Simulation summary

LuYO3 in P3m1, trigonal by DFT-PBE → lowest optical phonon at the zone centre (negative if imaginary) 117.2 cm⁻¹
Li4Mn3NiO8 in R-3m by PET-OMat-S (machine-learned potential) (remark: not the ground state) → lowest optical phonon at the zone centre (negative if imaginary) -384.1 cm⁻¹
ZnSiN2 (zinc silicon nitride) in R3m, rhombohedral, (0001)-plane biaxial strain: +1.5% by MACE-MPA-0 (machine-learned potential) → lowest optical phonon at the zone centre (negative if imaginary) 155.1 cm⁻¹
LiZrNbCo in Pmm2 by DFT-PBE → lowest optical phonon at the zone centre (negative if imaginary) -35.92 cm⁻¹
1T-HfSe2 in P-3m1, -0.5% biaxial strain in the (0001) plane by DFT (LDA) → lowest optical phonon at the zone centre (negative if imaginary) 94.99 cm⁻¹
ScTlS2 in P63/mmc, hexagonal, (10-10)-plane biaxial strain: +1% by DFT-r2SCAN → lowest optical phonon at the zone centre (negative if imaginary) 31.40 cm⁻¹, mean electronic relative permittivity 7.833, long-wavelength refractive index (mean over directions) 2.799
GaN (gallium mononitride), (11-20)-plane biaxial strain: +2.4% by DFT-r2SCAN → lowest optical phonon at the zone centre (negative if imaginary) 141.3 cm⁻¹, mean electronic relative permittivity 5.623, long-wavelength refractive index (mean over directions) 2.371 [experimental value: unstrained GaN (P63mc): refractive index 2.32 (at 1550 nm); unstrained GaN (wurtzite, P63mc): electronic permittivity 5.35 (high-frequency)]
LiInO2 in I41/amd, +3% biaxial strain in the (001) plane, other dimensions held by DFT-PBEsol → lowest optical phonon at the zone centre (negative if imaginary) 123.7 cm⁻¹, mean electronic relative permittivity 4.569, long-wavelength refractive index (mean over directions) 2.138, birefringence (extraordinary less ordinary index) -0.019
Zr3Ni3Sb4 in I-43d, cubic, at 2.5 GPa by DFT-r2SCAN → lowest optical phonon at the zone centre (negative if imaginary) 95.37 cm⁻¹
NaCl-type lanthanum monoantimonide, (001)-plane biaxial strain: +1% by DFT-PBE → lowest optical phonon at the zone centre (negative if imaginary) 108.7 cm⁻¹
GaAlAsSb in P3m1, -0.5% biaxial strain in the (0001) plane by DFT-PBE → lowest optical phonon at the zone centre (negative if imaginary) 48.37 cm⁻¹
InBN2 in R3m, rhombohedral, at 2 GPa by DFT-PBE → lowest optical phonon at the zone centre (negative if imaginary) 130.6 cm⁻¹
MgZn2S2Te in Imm2 by MACE-MPA-0 (machine-learned potential) → lowest optical phonon at the zone centre (negative if imaginary) 45.70 cm⁻¹
ordered MgSn0.5Ge0.5O3 in R3, rhombohedral by DFT-PBE → lowest optical phonon at the zone centre (negative if imaginary) 196.1 cm⁻¹, mean electronic relative permittivity 4.161, long-wavelength refractive index (mean over directions) 2.040, birefringence (extraordinary less ordinary index) 0.019
SnSi5 in P3m1, trigonal, shear strain of +2.4% between the [0001] and [11-20] directions by PET-MAD-S 1.6 (machine-learned potential) → lowest optical phonon at the zone centre (negative if imaginary) 69.88 cm⁻¹
CuAlSSe in Cc, monoclinic by SevenNet-0 (machine-learned potential) → lowest optical phonon at the zone centre (negative if imaginary) 66.47 cm⁻¹
NbTe2, sheet by DFT-PBE → lowest optical phonon at the zone centre (negative if imaginary) 90.43 cm⁻¹
AuSbV2O7 in C2, monoclinic by PET-MAD-S 1.6+D3(BJ) (machine-learned potential) → lowest optical phonon at the zone centre (negative if imaginary) 71.05 cm⁻¹
Sc4AsN3 in Cm, monoclinic by DFT (LDA) → lowest optical phonon at the zone centre (negative if imaginary) 99.70 cm⁻¹
Sb3AlPAs3 in Pm, monoclinic, keeping the In3AlPAs3 lattice by PET-OMAD-S (machine-learned potential) → lowest optical phonon at the zone centre (negative if imaginary) 27.82 cm⁻¹
ordered Sc0.75Al0.25N in Cmmm, orthorhombic, [001] axis strained by +2%, remaining dimensions unchanged by DFT-r2SCAN → lowest optical phonon at the zone centre (negative if imaginary) 162.4 cm⁻¹
ordered Na0.5Li0.5CuSe in Immm, orthorhombic by DFT-PBEsol → lowest optical phonon at the zone centre (negative if imaginary) -28.60 cm⁻¹
TiSe (titanium(II) selenide) in P63/mmc, hexagonal, (0001)-plane biaxial strain: +2.4% by DFT-PBEsol → lowest optical phonon at the zone centre (negative if imaginary) 170.4 cm⁻¹
Bi6S2Se3Te4 in Cm by PET-OMat-S+D3(BJ) (machine-learned potential) → lowest optical phonon at the zone centre (negative if imaginary) 34.13 cm⁻¹
Sc2Si3N4O3 in P-421m, tetragonal by MACE-MPA-0 (machine-learned potential) → lowest optical phonon at the zone centre (negative if imaginary) -121.6 cm⁻¹
rhombohedral Sb in R-3m by PET-OMat-S (machine-learned potential) → lowest optical phonon at the zone centre (negative if imaginary) 115.3 cm⁻¹
GeC5 in P3m1, trigonal by DFT-PBEsol → lowest optical phonon at the zone centre (negative if imaginary) 225.6 cm⁻¹, mean electronic relative permittivity 7.368, long-wavelength refractive index (mean over directions) 2.715, birefringence (extraordinary less ordinary index) 0.025
WMoSeTe3 in P3m1, -2.25% biaxial strain in the (0001) plane by rev-vdW-DF2 → lowest optical phonon at the zone centre (negative if imaginary) 25.43 cm⁻¹
Ti3VSi8 in Amm2, orthorhombic by PET-OMat-S (machine-learned potential) → lowest optical phonon at the zone centre (negative if imaginary) 174.8 cm⁻¹
La4AgAlSn2 in C2/m, monoclinic by PET-OMAD-S (machine-learned potential) → lowest optical phonon at the zone centre (negative if imaginary) 64.45 cm⁻¹
La2ScAlO6 in P4/mmm, tetragonal by DFT-PBEsol → lowest optical phonon at the zone centre (negative if imaginary) -130.2 cm⁻¹
Ga2AlSbAs2 in I-4m2, tetragonal by PET-MAD-S 1.6 (machine-learned potential) → lowest optical phonon at the zone centre (negative if imaginary) 69.53 cm⁻¹